Computed values

A (110)-cut slab of Au1 Ca2 Pd1 (thickness ~10 Å, Ba replacing the outermost Ca atoms) was studied in optB88-vdW, where its electronic density of states near the Fermi level (within about 0.2 eV) equals 0.625 states/eV per atom. Within optB88-vdW, Te2 Zr1 (001) (#12) (slab thickness = 14.5 Å) is found to have an electronic density of states near the Fermi level (within about 0.2 eV) of 0.372 states/eV per atom. Within HSE06 hybrid DFT, C1 Hf4 N3 (#164) is found to have an electronic density of states near the Fermi level (within about 0.2 eV) of 0.191 states/eV per atom. Within DFT-LDA, the (10-10) surface of Au3Ag3Al2 (P-62m) (18.8 Å film) is found to have an electronic density of states near the Fermi level (within about 0.2 eV) of 0.272 states/eV per atom. La2 Rh1 Sn4 (010) (#38) (slab thickness = 11.5 Å) was studied in vdW-DF3-opt1, where its electronic density of states near the Fermi level (within about 0.2 eV) equals 0.774 states/eV per atom. PdCu3 (I4/mmm) was studied in TM, where its electronic density of states near the Fermi level (within about 0.2 eV) equals 0.335 states/eV per atom and its mean Fermi speed equals 7.810 10⁵ m/s. Within DFT (PBEsol), Ag5 Sc4 Zr1 (#123) is found to have an electronic density of states near the Fermi level (within about 0.2 eV) of 0.968 states/eV per atom. The (110) surface of ZrTi2Nb2N5 (I4mm) (4.4 Å film) was studied in r2SCAN meta-GGA, where its electronic density of states near the Fermi level (within about 0.2 eV) equals 0.569 states/eV per atom.